r2SCAN predicts that cubic Ni1 Y1 (211) in Pm-3m (treated as non-magnetic) has a work function Φ of 3.04 eV.
r2SCAN+rVV10 gives the (110) surface of BaPt in Pm-3m a work function Φ of 2.87 eV.
PBE gives the (10-11) surface of hexagonal platinum monoboride (PtB) in P63/mmc a work function Φ of 5.07 eV.
r2SCAN+rVV10 gives hexagonal Bi1 Cu1 Sr1 (10-12) in P63/mmc a work function Φ of 3.50 eV.
r2SCAN predicts that the (01-11) surface of Ag3Cd2 in P-3m1 has a work function Φ of 4.24 eV.
PBE gives cubic Ba1 Rh2 (211) in Fd-3m a work function Φ of 3.01 eV.
r2SCAN predicts that rhombohedral Er3 Pt2 (2-1-16) in R-3 has a work function Φ of 3.38 eV.
r2SCAN predicts that cubic P1 Pt1 Sr1 (110) in P213 has a work function Φ of 2.29 eV.
PBE predicts that hexagonal Ba1 Hf1 Se3 (10-10) in P63/mmc has a work function Φ of 4.27 eV.
PBE gives orthorhombic Sn2 Y1 (001) in Cmcm a work function Φ of 3.79 eV.
r2SCAN gives tetragonal Ba1 Ge2 Ni2 (103) in I4/mmm (treated as non-magnetic) a work function Φ of 3.22 eV.
r2SCAN gives the (11-20) surface of Zr3Mo2Ga4 in P63/mcm a work function Φ of 3.57 eV.